Computed values

According to LDA+SOC, a nanosheet of Ga2TeSe (two monolayers in the same orientation, tellurium above selenium) (remark: doubtful) has an EA of 4.82 eV.